Calculated properties

Crystal, Space group, Theory, Intrinsic σ/τ along the a axis at room temperature [×10¹⁸ per Ω m s], Intrinsic σ/τ along the a axis at 600 K [×10¹⁸ per Ω m s], Intrinsic σ/τ along the a axis at 900 K [×10¹⁸ per Ω m s], Undoped electrical conductivity over relaxation time along the b axis at room temperature [×10¹⁸ per Ω m s], Undoped electrical conductivity over relaxation time along the b axis at 600 K [×10¹⁸ per Ω m s], Undoped electrical conductivity over relaxation time along the b axis at 900 K [×10¹⁸ per Ω m s]
BaSrSn, Pnma, HSE06 + SOC, 0.0047, 0.31, 1.5, 0.0020, 0.14, 0.75